crystal & symmetry & case & functional & remark & result \\
\hline
Co$_2$RhHf$_3$ & P4/mmm & - & AM05 & doubtful & maximum local spin moment 0.373 Bohr magnetons \\
BiHgBaNa & F-43m & (110) facet, 11.3 Å thick & r2SCAN+SOC & doubtful: it includes the strain energy of another functional's geometry & surface energy γ 0.4 J m-2 \\
AlGa$_3$Pd$_4$La$_2$ & C222 & nickel on the palladium site (site 1 of 3), substituted fraction x = 1/12 & r2SCAN & - & substitution energy E$_{sub}$ 0.8 eV \\
Tl2GeF6 & Fm-3m & (110) surface, 12.0 Å film & HSE06 & - & valence band maximum below the vacuum level 8.6 eV \\
Bi$_4$As$_2$S$_3$ & P-3m1 & tellurium on the sulfur site (3-fold site), substituted fraction x = 1/12 & rVV10 & - & substitution energy E$_{sub}$ 0.4 eV \\
AlCdZnAgS$_4$ & I-4 & - & r2SCAN-L & - & alloy formation enthalpy from the I-42m parent compounds AgZn$_2$AlS$_4$ and AgCd$_2$AlS$_4$ -3.551 meV/atom \\
ordered Ge$_{0.25}$Si$_{0.75}$ & Pmmn & - & HSE12 & - & calculated VBM–CBM gap 1.3 eV \\
HfVGa & - & (100) film, about 9 Å thick (on the ordered crystal's own axes), with Al for the outermost Ga & HSE06 & - & workfunction 4.0 eV \\